According to RPBE, F<sub>5</sub>Nb<sub>2</sub>O(110) surface [I4/mmm] (slab: large) has an E<sub>ads</sub> of H<sub>2</sub>O (RPBE) of -0.97 eV.
According to r2SCAN meta-GGA, monoclinic Dy<sub>2</sub>O<sub>3</sub> has a modulus of rigidity of 71 GPa and a modulus of elasticity in tension of 186 GPa. Experiment gives Dy2O3 (Ia-3) a Young's modulus of 160 GPa (ceramic). Experiment gives Dy2O3 (Mn2O3 type, Ia-3) a shear modulus of 64.4 GPa (polycrystal, 298 K, resonance).
According to r2SCAN meta-GGA, CaLaNbO<sub>6</sub>Sr [Pc] has a bulk modulus B<sub>0</sub> of 136 GPa.
According to r2SCAN meta-GGA, BC<sub>31</sub>Hf<sub>16</sub>Ti<sub>16</sub> [P4/mmm] (ISPIN = 1) has a mean atomic volume of 11 A^3/atom.
According to GW (G₀W₀@r²SCAN), C<sub>2</sub>PtRb<sub>2</sub> [P-3m1] (start: r²SCAN) has a calculated E<sub>g</sub> of 2.1 eV.
At the r2SCAN meta-GGA level, GaInMgO<sub>4</sub>(001) surface [P4<sub>1</sub>22] (remark: may be polar) shows a surface energy σ of 2.1 J m⁻².
At the the study of a defect (r²SCAN, against HSE06's band edges) level, Ge at the S position (Ge<sub>S</sub>) in BeS<sub>2</sub>Zn [R3m] shows an E<sub>form</sub> (mid-gap Fermi level, growth conditions favoring the defect) of 2.96 eV and an E<sub>form</sub> (lowest-energy defect site, midgap E<sub>F</sub>, growth conditions favouring the defect) of 2.96 eV.
At the rev-vdW-DF2 level, BiOS [Cmce] shows a formation enthalpy of -0.9 eV/atom.